Zr-Ni-Cu compound ZrNi2Cu (Pmmn) by r²SCAN => L* value 79, CIE 1976 a* coordinate 2, CIE b* 0.00, chroma (C*ab) 2
rubidium gold antimonide (Rb3Au3Sb2) (R-3m) by r2SCAN+rVV10 => bulk modulus K 22 GPa
Mg-Sn compound MgSn2 (Fddd) by r²SCAN => wavelength at the reflectance minimum 690 nm, R at the reflectance dip 79 %
Rh-Ir-Pt compound Rh3Ir3Pt (R-3) by r²SCAN => Rh 4d PDOS at EF (states/eV/Rh atom) 1.10, Ir 5d PDOS at EF (states/eV/Ir atom) 1.05, Pt 5d PDOS at EF (states/eV/Pt atom) 0.73